cation–anion codoped Pca2₁ Hf0.5Zr0.5O2 (Sc on 3.12% of cation sites, F on 1.56% of anion sites) (stress-free, one quasi-random Zr16Hf15ScO63F cell, uniform polarization reversal through the tetragonal structure) was studied in DFT (r2SCAN) (remark: not checked against measurements), where its ferroelectric switching barrier equals 62.8 meV per formula unit, its energy difference between the reversed and initial states at fixed dopant positions equals 4.8 meV per formula unit and its spontaneous polarization Ps (half the switched charge along c) equals 50.7 μC cm⁻².

Within DFT (LDA), layer-ordered wurtzite AlN with all dopants in every second basal plane (Mg on 25% and Zr on 25% of all cation sites) (stress-free, Al24Mg12Zr12N48 cell, uniform polarization reversal through the layered hexagonal structure) (remark: not checked against measurements) is found to have a ferroelectric switching barrier of 36.4 meV per formula unit, an energy difference between the reversed and initial states at fixed dopant positions of 0.0 meV per formula unit and a spontaneous polarization Ps (half the switched charge along c) of 110.1 μC cm⁻².

wurtzite GaN with 8.33% In on the cation sublattice ((0001) film at +1% biaxial strain, one quasi-random Ga44In4N48 cell, lowest unconstrained path found for polarization reversal in 48 formula units) was studied in DFT (LDA) (remark: not checked against measurements), where its ferroelectric switching barrier equals 113.2 meV per formula unit.

Within HSE06 on r²SCAN+rVV10 geometries, the polar Pca2₁ phase of Hf0.5Zr0.5O2 with 3.12 cat.% Sr and compensating vacancies on 1.56% of O sites ((111) film at -3% biaxial strain, one quasi-random Zr16Hf15SrO63 cell, lowest unconstrained path found for polarization reversal in 32 formula units) (remark: not checked against measurements) is found to have a ferroelectric switching barrier of 24.7 meV per formula unit.

the polar Pca2₁ phase of Hf0.5Zr0.5O2 with 12.5 cat.% Sc and compensating vacancies on 3.12% of O sites ((001) film at -2% biaxial strain, one quasi-random Hf14Zr14Sc4O62 cell, uniform polarization reversal with the polar and spacer layers swapping roles) was studied in HSE06 on r²SCAN+rVV10 geometries (remark: not checked against measurements; the polar phase is strongly distorted), where its ferroelectric switching barrier equals 41.7 meV per formula unit.

Within DFT (PBEsol), wurtzite AlN with Y on 33.3% of the cation sites ((0001) film at +3% biaxial strain, one quasi-random Al32Y16N48 cell, lowest unconstrained path found for polarization reversal in 48 formula units) (remark: not checked against measurements) is found to have a ferroelectric switching barrier of 29.3 meV per formula unit.

Within DFT (r2SCAN), FE-phase HfO2 (Pca21) with [Y] = 6.25% of cation sites, compensating [V_O] = 1.56% of O sites and the dopants filling consecutive cation c-planes one by one (stress-free, Hf30Y2O63 cell, lowest unconstrained path found for polarization reversal in 32 formula units) (remark: not checked against measurements) is found to have a ferroelectric switching barrier of 55.7 meV per formula unit.

polar orthorhombic ZrO2 (space group Pca2_1) with 6.25% of the cations replaced by Al and 6.25% by Ta ((001) film at 0% biaxial strain, one quasi-random Zr28Al2Ta2O64 cell, uniform polarization reversal with the polar and spacer layers swapping roles) was studied in r²SCAN+rVV10 (remark: not checked against measurements), where its ferroelectric switching barrier equals 32.1 meV per formula unit, its energy difference between the reversed and initial states at fixed dopant positions equals 9.0 meV per formula unit and its spontaneous polarization Ps (half the switched charge along c) equals 46.5 μC cm⁻².

Within r²SCAN+rVV10, polar orthorhombic HfO2 (space group Pca2_1) with 3.12% of the cations replaced by Ba and 3.12% by W (stress-free, one quasi-random Hf30BaWO64 cell, uniform polarization reversal with the polar and spacer layers swapping roles) (remark: not checked against measurements) is found to have a ferroelectric switching barrier of 64.3 meV per formula unit, an energy difference between the reversed and initial states at fixed dopant positions of 0.9 meV per formula unit and a spontaneous polarization Ps (half the switched charge along c) of 52.9 μC cm⁻².

Within DFT (r2SCAN), wurtzite AlN with Li on 12.5% of the cation sites and Hf on 25% of the cation sites (stress-free, one quasi-random Al30Hf12Li6N48 cell, lowest unconstrained path found for polarization reversal in 48 formula units) (remark: not checked against measurements) is found to have a ferroelectric switching barrier of 41.2 meV per formula unit.

Within DFT (PBEsol), (Zn, Zr)-codoped w-AlN with Zn on 8.33% and Zr on 8.33% of cation sites ((0001) film at -3% biaxial strain, one quasi-random Al40Zn4Zr4N48 cell, uniform polarization reversal through the layered hexagonal structure) (remark: not checked against measurements) is found to have a ferroelectric switching barrier of 547.6 meV per formula unit, an energy difference between the reversed and initial states at fixed dopant positions of 4.9 meV per formula unit and a spontaneous polarization Ps (half the switched charge along c) of 140.9 μC cm⁻².

polar orthorhombic ZrO2 (space group Pca2_1) with 12.5% of the cations replaced by La and 6.25% by W (stress-free, one quasi-random Zr26La4W2O64 cell, uniform polarization reversal with oxygen crossing the cation planes, through Pbcm) was studied in DFT (LDA) (remark: not checked against measurements), where its ferroelectric switching barrier equals 138.8 meV per formula unit, its energy difference between the reversed and initial states at fixed dopant positions equals -2.9 meV per formula unit and its spontaneous polarization Ps (half the switched charge along c) equals 74.3 μC cm⁻².

the polar Pca2₁ phase of HfO2 with 6.25 cat.% Sc and compensating vacancies on 1.56% of O sites ((111) film at -2% biaxial strain, one quasi-random Hf30Sc2O63 cell, uniform polarization reversal with the polar and spacer layers swapping roles) was studied in DFT (LDA) (remark: not checked against measurements), where its ferroelectric switching barrier equals 61.4 meV per formula unit, its energy difference between the reversed and initial states at fixed dopant positions equals 18.0 meV per formula unit and its spontaneous polarization Ps (half the switched charge along c) equals 57.5 μC cm⁻².

Within HSE06 on r²SCAN+rVV10 geometries, ZrO2 in the polar orthorhombic Pca2_1 phase ((011) film at 0% biaxial strain, lowest unconstrained path found for polarization reversal in 32 formula units) (remark: not checked against measurements) is found to have a ferroelectric switching barrier of 42.0 meV per formula unit.

hafnium-doped wurtzite ZnO (4.17% of the cation sites) with 4.17% compensating cation vacancies (stress-free, one quasi-random Zn44Hf2O48 cell, uniform polarization reversal through the layered hexagonal structure) was studied in DFT (LDA) (remark: not checked against measurements), where its ferroelectric switching barrier equals 85.1 meV per formula unit, its energy difference between the reversed and initial states at fixed dopant positions equals 15.4 meV per formula unit and its spontaneous polarization Ps (half the switched charge along c) equals 79.9 μC cm⁻².

(Be, Sn)-codoped w-GaN with Be on 12.5% and Sn on 12.5% of cation sites (stress-free, one quasi-random Ga36Be6Sn6N48 cell, uniform polarization reversal through the layered hexagonal structure) was studied in DFT (PBEsol) (remark: not checked against measurements), where its ferroelectric switching barrier equals 396.0 meV per formula unit, its energy difference between the reversed and initial states at fixed dopant positions equals 0.0 meV per formula unit and its spontaneous polarization Ps (half the switched charge along c) equals 133.2 μC cm⁻².